Calculated properties

r2SCAN+rVV10 predicts that the Ti3AlC (100)/magnesium oxide (100) interface has a shortest film–substrate distance of 2.19 Å and an interface dipole of 2.55 eV.
r2SCAN+rVV10 predicts that the LaRh (010)/barium stannate (110) interface, coincidence cell 2 has a shortest film–substrate distance of 2.15 Å and an interface dipole of -1.38 eV.
r2SCAN+rVV10 predicts that Cmcm YSi(001) on Fm-3m SrO(100) has a shortest film–substrate distance of 2.22 Å and an interface dipole of 1.95 eV.
r2SCAN+rVV10 gives R-3m PtCoO2(01-12) on I-42d AgInS2(101) a shortest film–substrate distance of 2.14 Å and an interface dipole of 0.171 eV.
r2SCAN+rVV10 gives the ruthenium (0001)/calcium fluoride (111) interface a shortest film–substrate distance of 2.26 Å and an interface dipole of 1.40 eV.
r2SCAN+rVV10 predicts that P63/mmc Pm(0001) on Fm-3m CaO(100) has a shortest film–substrate distance of 2.51 Å and an interface dipole of 2.50 eV.
r2SCAN+rVV10 predicts that the nickel diantimonide (101)/magnesium antimonate (100) interface has a shortest film–substrate distance of 2.00 Å and an interface dipole of -1.49 eV.
r2SCAN+rVV10 gives Pnma HfSi(110) on Fm-3m NaCl(100) a shortest film–substrate distance of 2.59 Å and an interface dipole of 0.925 eV.
r2SCAN+rVV10 predicts that I4/mcm CuAl2(110) on Fm-3m CaS(100) has a shortest film–substrate distance of 2.39 Å and an interface dipole of 1.63 eV.
r2SCAN+rVV10 predicts that the cobalt digermanide (111)/sodium selenide (111) interface has a shortest film–substrate distance of 2.54 Å and an interface dipole of 1.92 eV.
r2SCAN+rVV10 predicts that the YGe3 (010)/barium sulfide (100) interface has a shortest film–substrate distance of 2.50 Å and an interface dipole of 1.61 eV.
r2SCAN+rVV10 gives P63mc AlN(0001)A on Fm-3m ZrO2(111) a shortest film–substrate distance of 1.81 Å.